Crystal; Case; Functional; Remark; Result
N_O defect in amorphous InGaZnO₄ with a low mass density of 5.24 g cm⁻³; charge -1, as a nitride ion, with N bonded to Ga at 1.83 Å, Ga at 1.88 Å, Zn at 1.93 Å, Zn at 2.03 Å; r²SCAN; a learned potential made the glass; "maximum harmonic wavenumber ν̃_max of the defect atoms, host held fixed 784 cm⁻¹; Bader partial charge on that nitrogen -1.61 e"
clean Mo(110); "O atom (in C5O5W; bonded to C, and to Mo of the surface) of the adsorbed product of the step W(CO)6 → W(CO)5* + CO*, surface coverage 0.89 nm⁻²"; r²SCAN ΔSCF on r²SCAN+rVV10 geometries; "its lab check passed, but had no case like this; the product may have lower forms"; binding energy of the O 1s photoemission line (zero at the Fermi level, calibrated using one measured line) 530.74 eV
non-crystalline In–Ga–Zn oxide with [In]:[Ga]:[Zn] = 3:1:2; "In atom (bonded to 6 O; 2.90 Å from the defect) at interstitial H (charge +1; as a hydroxyl; nearest metals Zn at 2.2 Å, Ga at 2.5 Å, In at 2.6 Å, In at 2.9 Å and In at 2.9 Å)"; r²SCAN; "not checked against measurements; a learned potential made the glass; without the cell's charged background, about 0.2 eV higher per unit of positive charge; with the core hole its sign may differ"; "initial-state In 1s binding energy relative to the average for indium in the defect-free film -0.07 eV; change in the atom's initial-state In 1s binding energy on introducing the defect -0.17 eV"
gas-phase dissociative electron attachment e⁻ + Hf(CF3)(OMe)3 → Hf(OMe)3⁻ + CF3; -; B2GP-PLYP-D3(BJ)//ωB97X-D3(BJ); not checked against measurements; thermodynamic threshold energy at 0 K 3.15 eV
otherwise H-covered 4H-SiC(11-20); "reaction SiH3Cl(g) → SiH3* + Cl* (dissociative adsorption; SiH3 goes to the C atom and Cl to the Si atom) at two bonded surface atoms (bare Si and bare C), 1.07 nm² cell"; r²SCAN+rVV10; not checked against measurements; "E_ads of the unreacted molecule (negative = bound) -0.59 eV; overall reaction energy, from the separated reactants to the product -2.66 eV"
an isolated pair of neutral C and Mg atoms; lowest electronic state found, relative to the separate atoms; scalar-relativistic r²SCAN; not checked against measurements; "V(r = 0.07 Å) 9407.1 eV; V(r = 0.1 Å) 5601.4 eV; V(r = 0.125 Å) 3932.6 eV; V(r = 0.15 Å) 2896.3 eV; V(r = 0.2 Å) 1750.9 eV; V(r = 0.25 Å) 1165.1 eV"
isolated Mg⁰–Sr⁰ atom pair; lowest-energy state found, classical scattering from the repulsive branch, as a function of c.m. collision energy; scalar-relativistic PBE0; not checked against measurements; "momentum transfer cross-section σmt at a collision energy of 100 eV 3.80 Å²; momentum transfer cross-section σmt at a collision energy of 300 eV 2.03 Å²; momentum transfer cross-section σmt at a collision energy of 1000 eV 0.982 Å²; momentum transfer cross-section σmt at a collision energy of 3000 eV 0.448 Å²"
clean Si₀.₅Ge₀.₅(100)-p(2×2) with buckled dimers; C atom (bonded to 2 O and C) of intact adsorbed acetic acid, surface coverage 0.82 nm⁻²; r²SCAN+rVV10; one random arrangement of the alloy; "distance from C to its nearest bonded O neighbour 1.26 Å; longest C–O bond length 1.29 Å; C-C bond distance 1.48 Å; vertical position with respect to the top non-H surface atom prior to adsorption 2.1 Å"